First-principles data

rev-vdW-DF2 predicts that the CH3C(O)CHC(CH2)O* + O* → CH2C(O)CHC(CH2)O* + OH* step on the (0001) surface of Ru (remark: this method missed its lab check; the barrier may be too low, as DFT didn't follow the whole path) has a reaction barrier referenced to the separately adsorbed reactants of 1.19 eV. LC-ωPBE-D3(BJ)/SMD//B3LYP-D4 with no outer waters predicts that [Co(H2O)6]²⁺ + C2H4NO2⁻ = [Co(C2H4NO2)(H2O)4]⁺ + 2 H2O (aqueous) (ligand, in any protonation state: glycinate) (remark: the same calculation in ωB97M-V/SMD missed its lab check; the method's mean absolute error on like measurements is 8.8 log units) has a log stability constant (log₁₀ K) at 25 °C of 14.7. ωB97M-V//ωB97X-D3(BJ) gives gaseous MoOI2 (name: diiodooxomolybdenum) an I 5p component of the MO emptied upon vertical ionization of 56 %, a Mo 4d component of the MO emptied upon vertical ionization of 43 % and a hole-orbital RMS radius (vertical ionisation) of 2.2 angstrom. RPBE//rev-vdW-DF2 predicts that CH2NH2* dissociation to CHNH2* + H* on the (110) face of the γ phase of TiAl, Al-terminated has an activation energy from the adsorbed reactant of 1.22 eV. r²SCAN+rVV10 predicts that the reaction Al-O + HF → Al-F + H-O of one molecule with one Al-O bond in amorphous-phase Zr2Al2O7 (at one 1.78 Å bond picked as typical, with the attacked Al bonded to 5 O, and the leaving O to 2 Al and 1 Zr at angles of 95° and 136° to the bond) (remark: this method missed its lab check on reaction energies; a learned potential made the glass; other bonds change too; the search is unsure in glasses with a metal; the molecule falls apart with no barrier; the attacked bond doesn't fully break; includes a lasting rearrangement of the glass) has a reaction free energy ΔG (T = 25 °C, p = 1 bar for each gas) of 0.15 eV, a reaction free energy ΔG (T = 400 °C, p = 1 bar for each gas) of 0.77 eV and a reaction free energy ΔG (T = 900 °C, p = 1 bar for each gas) of 1.57 eV. r²SCAN molecular dynamics gives one impact of a neutral 8 eV He atom on bare W(100) surface (incident along the normal, on a line that passes 1.45 Å from W at the top and 1.35 Å from W 1.5 Å below the top, slab at 0 K) (remark: not checked against measurements; one trajectory, not a mean) a number of ruptured substrate bonds in the final configuration of 0.00. r²SCAN+rVV10 predicts that the etch step (*N)3Si(NH2) + H2O(g) → (*N)2Si(NH2)(OH) + *NH (H2O breaking the Si-N back bond) on amorphous Si3N4 with 4.3 NH2 and 4.3 NH per nm² (at the Si that starts bonded to N at 1.72, N at 1.75, N at 1.77 and N at 1.77 Å, whose 1.77 Å bond breaks, 1.16 nm² cell) (remark: its edge-sharing tetrahedra may be unusually reactive; one patch of a glass that a learned potential made; one site of one small amorphous model; the surface is metastable, as it has a lower form) has a dipole change Δμ per cell along the outward surface normal (adsorbed-product state minus starting surface) of -0.24 e Å. r²SCAN+rVV10 gives one Al atom on free-standing monolayer h-BN with a divacancy (remark: not checked against measurements; the atom falls into the opening, which then holds it; a hop in from further out wasn't calculated; leaving the opening costs more) a ΔE‡ for passage through the sheet, relative to the landing site of 0.00 eV. ωB97M-V//ωB97X-D3(BJ) gives gaseous TaBr4⁺ (cation of: tantalum tetrabromide) a spin multiplicity of the ground state of 1. PBEsol on rescaled r²SCAN geometries gives a free-standing 1.2 nm diameter [110] nanowire of PtAl (P213) (54 atoms per repeat, as Al27Pt27) (remark: this method missed its lab check on elements' work functions) a Φ of 4.67 eV. r²SCAN+rVV10//PBE0-D3(BJ) predicts that the gas-phase reaction MoF4 → MoF3 + F has a 298 K enthalpy of reaction of 460.0 kJ/mol. ωB97M-V//ωB97X-D3(BJ) gives the gas-phase dissociative ionization e⁻ + InMe2(OH2) → InMe(OH2) + CH3⁺ + 2 e⁻ (remark: not checked against measurements) a thermochemical reaction threshold ΔE(0 K) of 10.92 eV. r2SCAN gives an O atom (bonded to 3 In and 1 Zn; 3.13 Å from the defect) at interstitial H (charge +1; as a hydroxyl; nearest metals In at 2.6 Å, In at 2.6 Å, In at 3.0 Å, In at 3.1 Å and In at 3.2 Å) in amorphous InGaZnO_x (In/Ga/Zn molar ratio 10/1/1) (remark: not checked against measurements; a learned potential made the glass; includes a lasting rearrangement of the glass; without the cell's charged background, about 0.2 eV higher per unit of positive charge; with the core hole its sign may differ) an initial-state O 1s core-level binding energy shift relative to the O average in the defect-free film of -0.10 eV and an O 1s binding energy shift in the initial-state approximation, relative to the same atom without the defect of -0.33 eV. LDA predicts that Y-P co-doped m-HfO2 (P21/c), 9.38 cat% Y and 9.38 cat% P (stress-free, one quasi-random Hf26Y3P3O64 cell) (remark: not checked against measurements) has a ⟨ε∞⟩ of 4.68. RPBE//r²SCAN+rVV10 predicts that the reaction BCl3(g) → BCl2* + Cl* (dissociative adsorption) at neighbouring atoms of two dimers in one row (bare Ge and bare Ge) on otherwise H-terminated Si(001)-(2×1) (2.36 nm² cell) (remark: not checked against measurements) has a reaction energy relative to the separated reactants of -1.08 eV. r2SCAN gives Al migration by the interstitial mechanism in zinc-blende GaAs (F-43m) (path: the lowest for long-range travel, charge +1) a migration energy barrier of 1.43 eV. ωB97X-D3(BJ) gives gaseous Ru(cod) (name: (1,5-cyclooctadiene)ruthenium) a zero-point energy correction of 4.981 eV. TASK on r²SCAN geometries predicts that the IDB* configuration of the (10-10) inversion domain boundary in cadmium sulfide (CdS) (P63mc) (under 3% compressive strain along the plane's normal, counting the work against that constant stress, repeated every 28 Å) (remark: not checked against measurements; a shift away from the gap comes only from the repetition) has a computed bandgap narrowing of -0.024 eV, a valence band edge shift with respect to the perfect crystal of 0.004 eV and a CBM shift relative to the perfect crystal of 0.027 eV. ωB97M-V//ωB97X-D3(BJ) gives the gas-phase dissociation NbO(NH2)⁻ → NbO⁻ + NH2 (remark: not checked against measurements; a ground state's spin is unsure) a reaction energy for dissociation at 0 K of 3.50 eV. r²SCAN+rVV10 gives the etch step (*Si)SiH2(OH) → *Si(OH) + SiH2(g) (SiH2 leaving) on Si(111) capped by a monolayer of H, one on each topmost Si (1.15 nm² cell) (remark: the saddle covers only part of the step) a ΔZPE of the barrier of -0.05 eV. LC-ωPBE gives a dangling bond of O3≡Si• type near the SiO2/Si0.75Ge0.25(110) interface (Si0.75Ge0.25 strained to Si) (4.3 Å into the amorphous SiO2 from interface 2, total charge 0, reaction: Si• + H2 → Si-H + H) (remark: one path at one site in one model; the reactants have a lower arrangement; the products have a lower arrangement; the same calculation in HSE06 missed its lab check) a ΔE_rxn of 0.10 eV. PBE0-D3(BJ)/SMD//B3LYP-D4 gives Si-Si bond cleavage in Si(OH)3-SiH3 (a cluster model of silicon) by HF2⁻ in aqueous solution (6 further explicit waters, etchant at 1 mol/L, associative path) (remark: this method missed its lab check; the change with temperature is unreliable) a per-bond log10 TST rate (rate in s⁻¹) for 1 M etchant at T = 80 °C of 2.2. r2SCAN predicts that F on P's site in zinc-blende BP (F-43m) (neutral, F relaxed off the site) has an off-centre shift of fluorine relative to the lattice site of 0.59 angstrom. PBE0-D3(BJ) predicts that gaseous Al(CH3)2Br has a r(Al–Br) between the central atom and the ligand of 2.272 angstrom, a r(Al–C) between the central atom and the ligand of 1.942 angstrom, an IAO partial charge of the central Al atom of 1.07 e and a Bader atomic charge at the Al centre of 2.29 e. LDA gives tetragonal P42/nmc ZrO2 with Mg and Mo substituting 3.12% and 3.12% of the cations, respectively (stress-free, one quasi-random Zr30MgMoO64 cell) (remark: the same calculation in r2SCAN+rVV10 missed its lab check) a mean static dielectric constant at fixed strain of 38.9, a smallest eigenvalue of the static εr tensor at zero strain change of 22.0, an intermediate principal value of the clamped static dielectric tensor of 46.7 and a largest principal low-frequency dielectric constant, clamped (fixed strain) of 48.0. r²SCAN on HSE06 geometries gives substitutional tungsten on the silicon site in 4H-silicon carbide (P63mc) (4H polytype, charge 0, spin 1, on the quasi-cubic site of Si, about C3v symmetry, nucleus: Si with 4 C at 1.87 to 1.91 Å, 3.03 Å from the atom with the most spin, mean of 3 alike) a Voronoi spin population of the atom of 0.023 electrons. PBEsol gives the Σ3 (111)[1-10] symmetric tilt grain boundary in fcc Rh (pulled along its normal at 0 K with the lateral lattice held, 12-site bicrystal 2.7 Å across at its narrowest with boundaries 13 Å apart, 450 eV cutoff, strain counted from the clean bicrystal's length, tension positive) a σnn(ε = 0%) of 0.2 GPa, a σnn(ε = 3%) of 15.0 GPa, a σnn(ε = 6%) of 25.9 GPa, a σnn(ε = 9%) of 33.6 GPa, a σnn(ε = 12%) of 38.8 GPa and a σnn(ε = 15%) of 42.0 GPa. optB88-vdW//rev-vdW-DF2 predicts that the reaction AlCpI2* → AlI2* + (Cp)* on Al/Co-terminated CoAl(110) (remark: this method puts whole depositions too far uphill; a bond is so stretched that an adsorbate may be little more than its pieces; close to its periodic image, so may depend on the cell's size) has a ΔrE for separately adsorbed species of 0.35 eV. scalar-relativistic ωB97M-V gives a single gas-phase pair of neutral Se and Ag atoms (lowest electronic state found, classical scattering by the repulsive part of the potential, by centre-of-mass energy) (remark: not checked against measurements) a cross section for momentum transfer at an energy of 100 eV of 4.52 Å², a cross section for momentum transfer at an energy of 300 eV of 2.94 Å², a cross section for momentum transfer at an energy of 1000 eV of 1.64 Å² and a cross section for momentum transfer at an energy of 3000 eV of 0.857 Å². LAK on r²SCAN geometries gives a Ga atom (neighbours O at 1.84, 1.85, 1.86 and 1.87 Å; nearest metal Ga at 3.07 Å; 4.65 Å from the defect) at an O vacancy (charge +1; the missing O was bonded to 1 In and 2 Ga; nearest metals Ga at 1.5 Å, Ga at 2.0 Å, In at 2.5 Å, Ga at 3.3 Å and Ga at 3.6 Å) in amorphous InGaO_x (In/Ga = 1/5) (remark: not checked against measurements; a learned potential made the glass; the isotropic part lacks core polarization; this form is never the stable one in HSE06) an isotropic component of the ⁶⁹Ga hyperfine coupling tensor of 35.5 MHz, a smallest-magnitude principal value of the ⁶⁹Ga hyperfine tensor of 33.9 MHz, a principal value of A(⁶⁹Ga) with the second-largest magnitude of 34.3 MHz and a largest-magnitude principal value of the ⁶⁹Ga hyperfine tensor of 38.2 MHz. HSE06 ΔSCF gives an O atom (bonded to 3 Al at 1.74 to 1.84 Å; 4.1 Å into the amorphous Al2O3 from the interface at the C face (000-1) of 4H-SiC) in a stack of Al2O3/4H-SiC(0001) (remark: atoms' shifts narrowly missed their lab check; one small model of the interface) a core-level shift (CLS) of O 1s from its mean binding energy at interior sites of the amorphous Al2O3 of -0.55 eV. HISS gives interstitial H near the interface of Al2O3 on As-terminated In0.5Ga0.5As(001) (9.2 Å into the In0.5Ga0.5As from interface 1, the upper As-terminated (001) face of In0.5Ga0.5As against Al2O3, bonded to 1 As + 1 In at charge +1, bonded to 1 Ga at charge -1) (remark: one site in one model; one charge is only metastable; the same calculation in HSE06 missed its lab check) a (+1/0) charge transition level above the VBM of In0.5Ga0.5As of 1.30 eV.